Computed values

[HSE06] wurtzite AlN (P63mc), Mg on Al's site next to Y on Al's site, charge +1, spin 1, about C1 symmetry, nucleus: Al with 4 N at 1.85 to 1.91 Å, 1.91 Å from the atom with the most spin: aluminum-27 nuclear quadrupole coupling eQV_zz/h = 6.98 MHz, EFG asymmetry parameter η = 0.79, site spin magnetisation (Voronoi-cell integration) = -0.003 electrons, PAW-sphere s spin population of the atom = -0.003 electrons, integrated p spin density inside the atomic PAW sphere = -0.004 electrons, atomic d spin population ρd (PAW sphere) = 0.004 electrons
[DD-PBE0 on HSE06 geometries] α-Al2O3 (R-3c), Ca on Al's site next to N on O's site, charge -1, spin 1/2, about C1 symmetry, nucleus: Al with 1 N at 1.86 Å and 5 O at 1.87 to 2.01 Å, 1.86 Å from the atom with the most spin: aluminum-27 nuclear quadrupole coupling eQV_zz/h = -9.50 MHz, site spin magnetisation (Voronoi-cell integration) = 0.000 electrons